{"formula": "bilayer of BiTeI (Te-Bi-I from the bottom) midway between AbC AcB and AbC BaC stacking", "case": "sites lettered from the bottom, anions in capitals", "xc": "DFT (LDA)", "remark": "not checked against measurements", "energy relative to AbC AcB stacking [meV per unit cell]": 22.05, "interlayer spacing between the facing atomic planes [Å]": 3.190, "electrostatic potential step (vacuum above minus below) [mV]": -632.3}
{"formula": "ZrSSe (Se/Zr/S, bottom to top) atop monolayer ZrSe2, AbC BaC stacking", "case": "sites lettered from the bottom, anions in capitals, strained to a common lattice", "xc": "r2SCAN+rVV10", "remark": "not checked against measurements", "energy relative to AbC AcB stacking [meV per unit cell]": 1.60, "interlayer spacing between the facing atomic planes [Å]": 3.168, "electrostatic potential step (vacuum above minus below) [mV]": 10.5, "interlayer shear mode of rigid layers [cm-1]": 14.1, "interlayer breathing mode of rigid layers [cm-1]": 32.4, "electron transfer from the lower layer to the upper [×10¹² cm⁻²]": 1.85}